Task: estimate the r2SCAN+SOC result for Pd4AuSn(100) surface (C2/m) (film 12.5 angstroms in thickness) (remark: doubtful: it includes the strain energy of another functional's geometry).
Answer: surface energy 1.5 J/m2

Task: estimate the DFT (PBEsol) result for Cd5SSe4(100) surface (I-4) (film 4.8 angstroms in thickness).
Answer: ionization energy 5.9 eV

Q: What does HISS give for a neutral O interstitial in Ti3Mo4RuN8 (Cm) (32-atom cell)?
A: The density of states within about 0.4 eV of the Fermi level is 0.190 states/eV per atom.

Q: What does hybrid DFT (HSE06) give for a (010) film of TaW3 (about 9 Å thick ({110} on the underlying cubic axes), with Nb for the outermost Ta)?
A: The theoretical band gap is 0.0 eV.

Q: What does MS-PBEl give for the (10-11) surface of FePt4 (R-3m) (9.4 Å film) (remark: doubtful: it includes the strain energy of another functional's geometry)?
A: The surface energy is 2.1 J/m2.

Q: What does DFT-LDA give for Pb4SSe3 (C2/m)?
A: The shear modulus (Hill average) is 34.66 GPa, the Young's modulus (Hill average) is 87.29 GPa, the Poisson's ratio (Hill average) is 0.259, the longitudinal speed of sound in a polycrystal is 3.514 km/s, the transverse speed of sound in a polycrystal is 2.004 km/s and the elastic Debye temperature is 222.7 K.

Task: estimate the SG4 result for ScRhAs(001) surface (Pnma) (film 7.5 angstroms in thickness).
Answer: work function 3.3 eV

Task: estimate the DFT (r2SCAN) result for LiMgInO3(010) surface (Imm2) (film 10.7 angstroms in thickness).
Answer: surface energy 1.0 J/m2

Task: estimate the DFT-LDA result for SrMg5In6(010) surface (Cmmm) (film 21.2 angstroms in thickness).
Answer: work function 3.7 eV

Q: What does hybrid DFT (HSE06) give for a (110) film of MnRhTe (about 11 Å thick (on the ordered crystal's own axes), with Cd for the outermost Mn)?
A: The theoretical band gap is 0.0 eV.

Q: What does rMS-RPBEl give for the (101) surface of SnGe4 (I41/a) (9.9 Å film, hydrogen-capped)?
A: The ionization energy is 4.5 eV.

Q: What does OFR2 give for HfZr3CN3 (P4mm)?
A: The density of states within about 0.4 eV of the Fermi level is 0.297 states/eV per atom.